DFT results

According to PET-OMat-S (machine-learned potential), Ga₇Zn₂Ca₂Sr in #166 has a Debye temperature derived from elastic moduli of 279.3 K.

At the SevenNet-l3i5+D3(BJ) (machine-learned potential) level, Ba3Sr3TiO8 in C2/m shows a Debye temperature derived from elastic moduli of 376.2 K.

According to HSE, Ca4Po3Te in Pm-3m has a Debye temperature derived from elastic moduli of 207.2 K.

According to SOGGA, W2S5O in I4/mmm has a Debye temperature derived from elastic moduli of 353.1 K.

According to GGA-PBEsol, Sc2IrPt3 in R-3m has a Debye temperature derived from elastic moduli of 329.0 K.

According to GGA-PBEsol, Ni₂La₃Ge₂ in #71 has a Debye temperature derived from elastic moduli of 201.2 K.

According to GGA-PBEsol, AgCu₂Sc₃Se₆ in #162 has a Debye temperature derived from elastic moduli of 278.4 K.

At the GGA-PBEsol level, RbLiCuAs in P21/m shows a Debye temperature derived from elastic moduli of 198.4 K.

At the GGA-PBEsol level, ordered InP₀.₅Sb₀.₅ in #8 shows a Debye temperature derived from elastic moduli of 232.7 K.

According to GGA-PBEsol, NiHfSc in #62 has a Debye temperature derived from elastic moduli of 271.4 K.

According to r²SCAN, ordered Pd₅Se₀.₅S₀.₅ in #2 has a Debye temperature derived from elastic moduli of 246.6 K.

At the SevenNet-0 (machine-learned potential) level, Zn2ZrSn3O10 in Cm shows a Debye temperature derived from elastic moduli of 395.9 K.

According to SevenNet-l3i5+D3(BJ) (machine-learned potential), Cd₄OSe₃ in #31 has a Debye temperature derived from elastic moduli of 161.4 K.

At the PET-OMat-S (machine-learned potential) level, Co₅Ca₂Ge₄ in #12 shows a Debye temperature derived from elastic moduli of 356.2 K.

At the r²SCAN level, V4Cr3Ru in Pmmm shows a Debye temperature derived from elastic moduli of 514.1 K.

According to GGA-PBEsol, BiLaO₄ in #15 has a Debye temperature derived from elastic moduli of 354.5 K.

According to GGA-PBEsol, VNb₂ZrN₄ in #44 has a Debye temperature derived from elastic moduli of 744.6 K.

According to PET-OMat-S (machine-learned potential), VCuAu in Ama2 has a Debye temperature derived from elastic moduli of 268.8 K.

At the r²SCAN level, Sc4SbS2 in Cmcm shows a Debye temperature derived from elastic moduli of 406.5 K.

According to GGA-PBEsol, Zn₂Pd₅Si in #55 has a Debye temperature derived from elastic moduli of 345.5 K.

At the HSE level, Pd₂SrAs₂P₂ in #71 shows a Debye temperature derived from elastic moduli of 273.5 K.

According to PET-OMat-S (machine-learned potential), AuRu₃Ir₄Ca₄ in #10 has a Debye temperature derived from elastic moduli of 261.0 K.

According to EAM (force field), Pt₃Cu₈ in #12 has a Debye temperature derived from elastic moduli of 280.6 K.

According to GGA-PBEsol, AgKF₅ in #12 has a Debye temperature derived from elastic moduli of 241.0 K.

At the GGA-PBEsol level, SrSn2Se3 in Pmc21 shows a Debye temperature derived from elastic moduli of 201.3 K.

At the GGA-PBEsol level, Sn₂Au₃Sr in #12 shows a Debye temperature derived from elastic moduli of 153.9 K.

At the GGA-PBEsol level, FrLi2P in Pmmn shows a Debye temperature derived from elastic moduli of 190.8 K.

At the r²SCAN level, ordered Mg₀.₅Cd₀.₅S in #8 shows a Debye temperature derived from elastic moduli of 272.4 K.

According to GGA-PBEsol, CaSr₂Ba₃ in #65 has a Debye temperature derived from elastic moduli of 122.2 K.

At the r²SCAN level, Nb₂TaSi₆ in #21 shows a Debye temperature derived from elastic moduli of 636.5 K.

At the GGA-PBEsol level, RuSbAs in #14 shows a Debye temperature derived from elastic moduli of 410.0 K.

According to r²SCAN, AgSr₂ in #12 has a Debye temperature derived from elastic moduli of 153.8 K.